Simulation summary

When ordered Zr0.5Ti0.5O2 (C2/m, #12) (under biaxial strain of -1.5% in the (001) plane) is calculated with PBE, the electron effective mass is 0.80 m₀. When Sn3Se2Te (I4/mmm, #139) (under biaxial strain of +1% in the (100) plane) is calculated with PBEsol, the V/N is 28 Å³/atom.